Compound & Case & Theory & Remark & Result \\
\hline
methylated amorphous SiO2 with 2.8 Si-CH3/nm² and 1.4 OH/nm² (model of SiOCH) & tricarbonyl(trimethylenemethane)ruthenium adsorbed on a full inhibitor layer of tris(dimethylamino)(methyl)silane (bound by SiMe(NMe2)3 + H* → SiC5H15N2* + C2H7N; 0.7 per nm²), 1.45 nm² surface unit cell & optB88-vdW//r2SCAN+rVV10 & not checked against measurements; one patch of a glass that a learned potential made; the slab may have a lower form & molecular adsorption energy (negative if bound) -0.77 eV \\
gas-phase fragmentation of the LiBr anion to Br⁻ and neutral Li & - & ωB97M-V//ωB97X-D3(BJ) & not checked against measurements & 0 K dissociation energy 1.44 eV \\